Simulation summary

We ran r2SCAN+D3(BJ) on ordered InTe0.5Se0.5 in R3m, no. 160 and found that its harmonic mean of the directional hole effective masses is 0.200 m_e. We ran PBEsol+D3(BJ) on N substituting for O (site 4 of 5) in MgZn4O5 in R3m (20% N) and found that its cell spin magnetic moment is 0.954 μB and its max. atomic spin moment ms is 0.791 μB. When VBGe2 in P3m1 is calculated with PET-MAD-S 1.6 (machine-learned potential), the atomic volume is 15.1 Å³ per atom. We ran r2SCAN+D3(BJ) on a free-standing 2D crystal of Ge2CO2 in I-4m2, no. 119 (3 layers) (remark: doubtful) and found that its harmonic mean of the directional hole effective masses is 0.527 m_e. We ran LDA on the Sc_Y defect (site 2 of 2) in cubic Y2O3 (1 in 16) (remark: doubtful: it includes the strain energy of another functional's geometry) and found that its substitution energy is 0.29 eV. We ran PBE+D3(BJ) on Sb2Se3 in Pnma and found that its harmonic mean of the directional hole effective masses is 0.410 m_e. We ran PBEsol on W substituting for Nb in MnNbO4 in Cmmm (1 in 6) and found that its substitution energy is 2.13 eV. We ran LDA on ScAlO3 in R-3, no. 148 (remark: without LO-TO splitting) and found that its highest phonon wavenumber at q = 0 (without LO–TO splitting) is 707 cm-1.